lone Au ad-atom on Pd(100) by DFT (PBEsol) -> minimum adatom–Pd distance at the TS of the lowest-barrier hop 2.56 Å, height above the topmost atom of the clean surface at the saddle point of the lowest-barrier hop 2.08 Å, net Bader charge at the saddle point of the lowest-energy hopping path -0.13 e, magnitude of the Hirshfeld atomic spin population N↑ − N↓ of the adatom at the easiest hop's saddle point 0.00 μB